Calculated properties

We ran GGA-PBEsol on wurtzite BeTe and found that its computed bandgap is 2.1 eV. Measurements on BeTe (zinc blende, F-43m) find a band gap of 2.8 eV (300 K, indirect, optical reflection).